Formula	Symmetry	Case	Theory	Remark	Unpaired electrons (charge +1)	Unpaired electrons (charge 0)
ZnAl<sub>10</sub>O<sub>16</sub>	R3m, No. 160	F<sub>O</sub> defect, Wyckoff 9b, (x, y, z) = (0.17, 0.83, 0.76)	r²SCAN with HSE06 band edges	further charges may be stable	0.00	1